Calculations on Cs6TeSF2 [Fm-3m, no. 225] with PBEsol yield a formation energy of -1.67 eV/atom.
Calculations on vanadium nitride [P63/mmc, no. 194] with PBE yield a density of states within about 0.4 eV of the Fermi level of 0.494 states/eV per atom.
With PBE, we obtain for NiCoGeSi (100) [P21, no. 4] (4.6 Å film) a surface energy of 0.94 J/m2.
With PET-OMAD-S (machine-learned potential), we obtain for bcc indium (111) (8.8 Å film) a surface energy of 0.45 J/m2. In the lab, In (I4/mmm) shows a mean surface energy of 0.63 J/m² (generally measured just below melting point).